DFT results

[r2SCAN, of the electrons alone, at long wavelengths] calcium silicon nitride (Pna21, #33): Δn = 0.021, n = 2.118
[r2SCANh, of the electrons alone, at long wavelengths] lead titanium oxide (R3m, #160): Δn = 0.158, n = 2.493 [experimental value: PbTiO3 (P4mm): refractive index 2.668 (ceramic, at 633 nm)]
[r2SCAN, of the electrons alone, at long wavelengths] Mg2Si5O12 (P2/c, #13): Δn = 0.011, n = 1.609
[r2SCANh, of the electrons alone, at long wavelengths] MgGaAlGeAs4 (I-4): Δn = 0.053, n = 3.056
[HSE06, of the electrons alone, at long wavelengths] HgGe2Si2O7 (P-1): Δn = 0.283, n = 1.698
[r2SCAN+U, of the electrons alone, at long wavelengths] V5Nb3O20 (P1, #1): Δn = 0.134, n = 2.228
[HSE06, on the structure from r2SCAN+U, of the electrons alone, at long wavelengths] Fe2BiLaO6 (R3, #146): Δn = 0.114, n = 2.428
[r2SCAN, of the electrons alone, at long wavelengths] tungstic oxide (P21/c, #14): Δn = 0.314, n = 2.289 [experimental value: WO3 (phase not stated): refractive index 2.27 (film, at 550 nm, sputtered at -150 V substrate bias, weakly crystalline)]
[r2SCAN, of the electrons alone, at long wavelengths] Sr2BeSi2O7 (P-421m): Δn = 0.024, n = 1.679
[HSE06, of the electrons alone, at long wavelengths] bismuth orthotantalate (C2/c, #15): Δn = 0.168, n = 2.251
[r2SCANh, of the electrons alone, at long wavelengths] TiNdSbO6 (P312, #149): Δn = 0.162, n = 2.008
[r2SCANh, of the electrons alone, at long wavelengths] Be2Si2AsP3 (C2, #5): Δn = 0.026, n = 2.921
[PBE0, of the electrons alone, at long wavelengths] Sr2SF2 (P-3m1, #164): Δn = 0.067, n = 1.718
[r2SCAN, of the electrons alone, at long wavelengths] BiCaSiS4 (P4/nnc, #126): Δn = 0.281, n = 2.294
[r2SCANh, of the electrons alone, at long wavelengths] ZnI2Cl (C2, #5): Δn = 0.568, n = 1.932
[r2SCANh, of the electrons alone, at long wavelengths] Ti2PbBaO6 (R3m, #160): Δn = 0.142, n = 2.368
[r2SCAN, of the electrons alone, at long wavelengths] HfSi2O6 (C2/c, #15): Δn = 0.047, n = 1.711
[r2SCAN, of the electrons alone, at long wavelengths] MoHg3O4 (C2/c, #15): Δn = 1.370, n = 2.789
[r2SCAN, of the electrons alone, at long wavelengths] Sc3LuLi4C2O4 (R3m, #160): Δn = 1.186, n = 3.038
[r2SCANh, of the electrons alone, at long wavelengths] ZrZnPN (P3m1): Δn = 0.780, n = 3.515
[r2SCAN, of the electrons alone, at long wavelengths] trimagnesium diphosphide (Ia-3, #206): Δn = 0.000, n = 2.531
[r2SCAN, of the electrons alone, at long wavelengths] BaNb2O6 (Cm): Δn = 0.136, n = 2.240
[r2SCAN, of the electrons alone, at long wavelengths] WHfMgO6 (R3, #146): Δn = 0.024, n = 2.115
[r2SCANh, of the electrons alone, at long wavelengths] LaAlTiSnO6 (R3): Δn = 0.023, n = 2.315